First-principles data

Formula, System, Method, Remark, Vertical distance above the highest heavy atom of the adsorbate-free surface [Å]
pristine anatase TiO2(101), "F atom (in C4F6; bonded to C; F-C 1.34 Å; one of 3 alike) of reacted hexafluorobutadiene (rearranged), coverage 0.86 per nm²", r2SCAN+rVV10, other products may be lower, 2.8
"clean In2O3(111) (bixbyite, space group Ia-3)", "F atom (in F5Mo; bonded to Mo, and to In of the surface; F-Mo 1.93 Å, F-surface In 2.30 Å; one of 2 alike) of reacted MoF6 (split into F5MoO (with O from the slab, on In) and F (on In)), coverage 0.56 per nm²", r2SCAN+rVV10, other products may be lower, 1.1
a-InGaZnO4 (6.9 OH/nm²), "Zr atom (in C7H12NOZr; bonded to O, N and 5 C, and to 2 O of the surface) of the adsorbed product of the step O-Zr(C5H5)(NMe2)2* + H2O → O-Zr(C5H5)(NMe2)(OH)* + HNMe2 (earlier: ZrCp(NMe2)3 binds at O-H and loses NMe2 as HNMe2), coverage 0.86 per nm²", r2SCAN+rVV10, "one small patch, and a learned potential made the glass; the surface is metastable, as it has a lower form; the product may have lower forms", 1.0
bare β-Si3N4(0001), "Cl atom (bonded to Ta, and to Si of the surface; Cl-Ta 2.85 Å, Cl-surface Si 2.08 Å) of intact adsorbed TaCl5, coverage 0.67 per nm²", r2SCAN+rVV10, "the surface is metastable, as it has a lower form; partly dissociated, with a bond stretched by over 18%", 1.6
clean (100) surface of germanium with p(2×2) ordering of buckled dimers, "I atom (bonded to Hf, and to Ge of the surface; I-Hf 2.86 Å, I-surface Ge 2.92 Å; one of 2 alike) of intact adsorbed HfI4, coverage 0.78 per nm²", r2SCAN+rVV10, -, 2.0
"bare cubic TaN(100), distorted", "Cl atom (bonded to Si, and to Ta of the surface; Cl-Si 2.28 Å, Cl-surface Ta 2.62 Å; one of 2 alike) of intact adsorbed Si2Cl6, coverage 0.65 per nm²", r2SCAN+rVV10, "the thin slab distorts; the surface is metastable, as it has a lower form; partly dissociated, with a bond stretched by over 18%", 1.9
bare monoclinic HfO2(-111), "I atom (bonded to Hf, and to Hf of the surface; I-Hf 2.95 Å, I-surface Hf 3.03 Å) of intact adsorbed HfI4, coverage 0.76 per nm²", r2SCAN+rVV10, -, 1.6
clean (100) surface of silicon with p(2×2) ordering of buckled dimers, "C atom (bonded to 3 H and C) of intact adsorbed Pt(MeCp)Me3, coverage 0.85 per nm²", r2SCAN+rVV10, "partly dissociated, with a bond stretched by over 18%; at best metastable, as a reacted form is lower", 4.3